Q: What does PBEsol ΔSCF on r2SCAN+rVV10 geometries give for a surface Co atom (bonded to 9 Co, and to C of the adsorbate; level with the adsorbate-free surface's top heavy atom; one of 2 alike) beside the adsorbed product of the step ZnEt2 → ZnEt* + Et* on adsorbate-free Co (0001) facet (θ = 1.19 nm⁻²) (remark: its lab check passed, but had no case like this; its calibration, in a metal, may not carry over; the product may have lower forms; about the mean of a spin-split line)?
A: The Co 2p3/2 binding energy (referenced to the Fermi level, calibrated to one measured line) is 778.22 eV.